TiAl3-type Pt3V was studied in DFT-LDA, where its density of states within about 0.2 eV of the Fermi level equals 1.004 states/eV per atom, its mean Fermi velocity equals 2.931 10⁵ m/s and its largest spin moment on one atom equals 0.000 μB. In experiments on Pt3V (phase not stated), the ordered moment is 1 μB (for V, 1.7 K, atomically ordered).

Fe6Ga2N (P4/mmm) was studied in DFT-LDA, where its density of states within about 0.2 eV of the Fermi level equals 0.816 states/eV per atom, its spin polarisation near the Fermi level equals -38.14 % and its largest spin moment on one atom equals 2.010 μB.

Within r2SCAN meta-GGA, CoCuGa2Sr (P4/mmm) is found to have a density of states within about 0.2 eV of the Fermi level of 0.342 states/eV per atom.

Within optPBE-vdW, LuNi2 Laves phase (at the lattice parameters of PuNi2) is found to have a density of states within about 0.2 eV of the Fermi level of 0.688 states/eV per atom, a shear modulus (Hill average) of 44.75 GPa, a Young's modulus (Hill average) of 118.7 GPa, an elastic constant C11 of 157.8 GPa, an elastic constant C12 of 92.55 GPa and an elastic constant C44 of 55.27 GPa.

Within BEEF-vdW, HfPdAu (I4mm) is found to have a density of states within about 0.2 eV of the Fermi level of 0.379 states/eV per atom and a mean Fermi velocity of 5.521 10⁵ m/s.

Within r2SCAN meta-GGA, D019 Co3W ((0001)-plane biaxial strain: +2.4%, cell clamped out of plane) is found to have a density of states within about 0.2 eV of the Fermi level of 0.553 states/eV per atom, a spin polarisation near the Fermi level of 21.72 % and a largest spin moment on one atom of 0.807 μB.

Within r2SCAN meta-GGA, MgTi3Pt4 (R-3m) is found to have a density of states within about 0.2 eV of the Fermi level of 0.705 states/eV per atom.

Within optB88-vdW, LaZnSn2 (P21/m) is found to have a density of states within about 0.2 eV of the Fermi level of 0.424 states/eV per atom.

Within r2SCAN meta-GGA, D019 Ir3Mo (remark: doubtful) is found to have a density of states within about 0.2 eV of the Fermi level of 0.645 states/eV per atom.

Within r²SCAN+SOC, MgY2 (I4/mmm) (under biaxial strain of +0.75% in the (100) plane) is found to have a density of states within about 0.2 eV of the Fermi level of 1.323 states/eV per atom, a mean Fermi velocity of 2.135 10⁵ m/s, an energy relative to the unstrained cell of 0.721 meV/atom and a mean in-plane stress, positive in tension of 0.465 GPa.

Mg5Pd4Pt (P4/mmm) (strained +1.12% in shear between [100] and [001]) was studied in mBEEF (remark: doubtful), where its density of states within about 0.2 eV of the Fermi level equals 0.235 states/eV per atom.

Within DFT-LDA, Ta3VC4 (Pm-3m) (+0.8% uniaxial strain along [001]) is found to have a density of states within about 0.2 eV of the Fermi level of 0.454 states/eV per atom.

FeNi5Pd2 (I4/mmm) (under 3 GPa) was studied in DFT (PBEsol), where its density of states within about 0.2 eV of the Fermi level equals 0.919 states/eV per atom, its spin polarisation near the Fermi level equals -56.34 %, its largest spin moment on one atom equals 2.804 μB, its magnetocrystalline anisotropy (positive for an easy axis) equals -0.040 meV/atom, its magnetocrystalline anisotropy per volume (positive for an easy axis) equals -0.563 MJ/m³ and its orbital moment of the most magnetic element equals 0.049 μB.

Within TPSS, AgCuBi (I4/mmm) (+2.4% uniaxial strain along [100]) is found to have a density of states within about 0.2 eV of the Fermi level of 0.455 states/eV per atom.

AlSSbSi (P3m1) (at the lattice parameters of AlAsSiS) was studied in mBEEF, where its density of states within about 0.2 eV of the Fermi level equals 0.064 states/eV per atom.

Al2Mo4NbPt (Pm) was studied in DFT (PBEsol), where its density of states within about 0.2 eV of the Fermi level equals 0.642 states/eV per atom.

Within r2SCAN meta-GGA, V2WMo2 (R-3m) is found to have a density of states within about 0.2 eV of the Fermi level of 0.552 states/eV per atom.

Within DFT-LDA, AsTe (Fm-3m) (-1% uniaxial strain along [001]) is found to have a density of states within about 0.2 eV of the Fermi level of 0.490 states/eV per atom, a mean Fermi velocity of 15.86 10⁵ m/s, an energy relative to the unstrained cell of 1.164 meV/atom and a uniaxial stress, positive in tension of -1.596 GPa.

Within HSE06 hybrid DFT, ZnMnO2F2 (Cmmm) is found to have a density of states within about 0.2 eV of the Fermi level of 0.128 states/eV per atom, a spin polarisation near the Fermi level of 99.96 % and a largest spin moment on one atom of 3.053 μB.

NiAs-type PdTe was studied in HSE12, where its density of states within about 0.2 eV of the Fermi level equals 0.329 states/eV per atom and its mean Fermi velocity equals 7.995 10⁵ m/s.

Ir5TaV4 (P4/mmm) was studied in optB88-vdW, where its density of states within about 0.2 eV of the Fermi level equals 1.068 states/eV per atom.

NbPd6Ta (P-6m2) was studied in r2SCAN meta-GGA, where its density of states within about 0.2 eV of the Fermi level equals 0.491 states/eV per atom.

Within DFT-LDA, BaFeLaO6Ta (I-4) is found to have a density of states within about 0.2 eV of the Fermi level of 0.412 states/eV per atom, a spin polarisation near the Fermi level of -100 % and a largest spin moment on one atom of 3.469 μB.

O4WY (Cmmm) was studied in r2SCAN meta-GGA, where its density of states within about 0.2 eV of the Fermi level equals 0.408 states/eV per atom.

Within PBEsol+SOC, BaLaMg2Mn (P4/mmm) is found to have a density of states within about 0.2 eV of the Fermi level of 1.042 states/eV per atom, a largest spin moment on one atom of 1.738 μB and a largest orbital moment on one atom, in size of 0.058 μB.

Within LAK, Si2Te5 (C2/m) is found to have a density of states within about 0.2 eV of the Fermi level of 0.214 states/eV per atom.

Au8Ni (I4/mmm) (-2% [100] uniaxial strain) was studied in BEEF-vdW, where its density of states within about 0.2 eV of the Fermi level equals 0.359 states/eV per atom.

Within DFT (PBEsol), ScTe2 (Immm) (+1.5% [010] uniaxial strain) is found to have a density of states within about 0.2 eV of the Fermi level of 0.369 states/eV per atom and a uniaxial stress, positive in tension of 1.903 GPa.

Within LAK, MoCu3Co2 (P-6m2) is found to have a density of states within about 0.2 eV of the Fermi level of 0.536 states/eV per atom, a spin polarisation near the Fermi level of -21.26 % and a largest spin moment on one atom of 2.045 μB.

InRhU (P-62m) was studied in LDA+SOC, where its density of states within about 0.2 eV of the Fermi level equals 2.012 states/eV per atom, its largest spin moment on one atom equals 1.260 μB and its largest orbital moment on one atom, in size equals 1.943 μB.

Cu2CoPbSe4 (I-42m) was studied in r2SCAN meta-GGA, where its density of states within about 0.2 eV of the Fermi level equals 0.335 states/eV per atom, its spin polarisation near the Fermi level equals 22.01 % and its largest spin moment on one atom equals 2.232 μB.

Within DFT (PBEsol), CdInLi2 (F-43m) is found to have a density of states within about 0.2 eV of the Fermi level of 0.251 states/eV per atom and a mean Fermi velocity of 11.05 10⁵ m/s.